Calculated properties

We ran PBE on CoTaGe2Si2 in R3m, rhombohedral and found that its density of states within about 0.2 eV of the Fermi level is 0.369 states/eV per atom.
We ran PBE+D4 on AlBP2 in P-3m1, trigonal and found that its density of states within about 0.2 eV of the Fermi level is 0.299 states/eV per atom.